Q: What does vdW-DF2 give for HfCoB3 (Cmcm)?
A: The density of states N(E) averaged over approximately E_F ± 0.4 eV is 0.301 states/eV per atom.